Computed values

Formula, Space group, Case, Theory, Remark, Result
tetragonal Cs3CoCl5, I4/mcm, "neutral Cu_i, 36-atom simulation cell", HSE06, doubtful, calculated widest gap near the Fermi level 1.062 eV
Ru3Pt4NiAl4, Cm, "Pb substituting for Pt (next to 3 Al and 5 Ru), 1 in 12", GGA-PBEsol, -, substitution energy 1.8 eV
monoclinic K2N2Cl, C2/m, "(010) slab, d_slab = 6.3 Å", HSE06, -, density of states within about 0.2 eV of the Fermi level 0.350 states/eV per atom
orthorhombic BaPbO3, -, "neutral Pb_Ba, 30-atom simulation cell", r²SCAN, -, calculated widest gap near the Fermi level 0.558 eV; calculated gap between filled and empty levels 0.558 eV
tetragonal Rb2VF2Br4, I4/mmm, -, HSE06, -, magnetic moment 0.1 μB per atom
rhombohedral Sc4Ru2PdGa, R-3m, -, vdW-DF3-opt1, -, density of states within about 0.2 eV of the Fermi level 0.489 states/eV per atom
monoclinic RuRh2Co2Al5, Cm, "(010) slab, d_slab = 8.2 Å", r2SCAN+rVV10, doubtful: it includes the strain energy of another functional's geometry, surface energy 2.7 J/m²
HfZr2S3Se3, Cm, -, rev-vdW-DF2, -, hole mass (harmonic mean over directions) 0.266 m_e; energy of mixing from HfSSe and ZrSSe in the Cm structure -0.494 meV/atom
rhombohedral SrIn2P2, R-3m, "(11-20) slab, d_slab = 8.2 Å", WC, -, calculated band gap 0.5 eV
orthorhombic Hf2TiIrO8, Cmm2, -, GGA-PBEsol, doubtful, volume 11 Å³ per atom
monoclinic Ba2SrAg3O6, C2/m, -, r²SCAN, -, mean distance from Sr to its 8 nearest neighbours 2.723 Å; mean distance from Ba to its 8 nearest neighbours 2.802 Å
Ca4SnP, P4/mmm, "(101) surface, 4.1 Å film", r²SCAN, -, mean distance to the nearest neighbour 3.044 Å; distance between the film's outermost nuclei 2.212 Å; shortest distance between two atoms 2.978 Å
Sr2RhCuO6, -, "(100) film, about 10 Å thick, with C for the outermost O", HISS, -, calculated band gap 0.0 eV
tetragonal ZrPd2Ag, P4/mmm, "(110) slab, d_slab = 7.3 Å", v2-sregTM, -, density of states within about 0.2 eV of the Fermi level 0.417 states/eV per atom
MgHf5Ir6, Immm, "(001) surface, 19.6 Å film", rev-vdW-DF2, doubtful: it includes the strain energy of another functional's geometry, surface energy 2.3 J/m²
monoclinic In5NAsPSb2, Pm, -, TM, -, density of states within about 0.4 eV of the Fermi level 0.118 states/eV per atom